rVV10 run on La₃Ag₅Zn₆ (#12) finished: density of states within about 0.4 eV of the Fermi level = 0.605 states/eV per atom